trigonal ZrSiC2 [P3m1, #156], P3m1 order with 25% unlike pairs / PBE (remark: doubtful: it includes the strain energy of another functional's geometry) / energy relative to the P63mc order -73.44 meV/atom
HgMgSe2 [P3m1], P3m1 order with 38% unlike pairs / RPBE (remark: doubtful: it includes the strain energy of another functional's geometry) / energy relative to the P63mc order -4.559 meV/atom
trigonal WSiC2 [P3m1, #156], P3m1 order with 38% unlike pairs / PBE (remark: doubtful: it includes the strain energy of another functional's geometry) / energy relative to the P63mc order -37.76 meV/atom
In3PAs2 [P3m1], P3m1 order with 17% unlike pairs / PBE+D3 / energy relative to the P63mc order -0.162 meV/atom
hexagonal WSeTe [P-6m2, #187] / PBE (remark: doubtful: it includes the strain energy of another functional's geometry) / energy relative to the P63mc order 4.513 meV/atom
trigonal Ga2AlN3 [P3m1, #156], P3m1 order with 17% unlike pairs / PBE+D3 (remark: doubtful: it includes the strain energy of another functional's geometry) / energy relative to the P63mc order 1.460 meV/atom
trigonal GaAl2N3 [P3m1, #156], P3m1 order with 33% unlike pairs / PBEsol+D3(BJ) (remark: doubtful: it includes the strain energy of another functional's geometry) / energy relative to the P63mc order -0.061 meV/atom
TiSiC2 [P3m1], P3m1 order with 25% unlike pairs / r2SCAN (remark: doubtful: it includes the strain energy of another functional's geometry) / energy relative to the P63mc order -33.45 meV/atom
trigonal NbSiC2 [P3m1, #156], P3m1 order with 25% unlike pairs / PET-OMAD-S (machine-learned potential) / energy relative to the P63mc order -73.89 meV/atom
MgZn2O3 [P3m1], P3m1 order with 17% unlike pairs / revPBE (remark: doubtful: it includes the strain energy of another functional's geometry) / energy relative to the P63mc order 2.132 meV/atom
trigonal TaSSe [P-3m1, #164], P-3m1 order with 25% unlike pairs / PBE+D3(BJ) / energy relative to the P63mc order 2.183 meV/atom
trigonal PbSiC2 [P3m1, #156], P3m1 order with 38% unlike pairs / PBE / energy relative to the P63mc order 14.79 meV/atom